crystal	symmetry	case	theory	result
GeBi2Te4	-	nanosheet, +6% equibiaxial in-plane strain	PBE	ΔE vs. the undeformed cell 43.61 meV per atom; average in-plane stress (tensile positive) 4.515 N/m
rhombohedral ScTlSe2	R-3m, rhombohedral	uniaxial strain ε = -2.4% along [0001]	PBE	ΔE vs. the undeformed cell 3.216 meV per atom; uniaxial stress σ (positive in tension) -1.592 GPa
rhombohedral PbSnSSe	R3m, rhombohedral	(0001) plane strained biaxially by +1%	PET-MAD-S 1.6 (machine-learned potential)	ΔE vs. the undeformed cell 1.075 meV per atom; mean in-plane stress (negative in compression) 0.643 GPa
trigonal ordered ZnS0.5Se0.5	P3m1, trigonal	(0001) plane strained biaxially by +1.5%	revPBE+D3	ΔE vs. the undeformed cell 3.637 meV per atom; mean in-plane stress (negative in compression) 2.075 GPa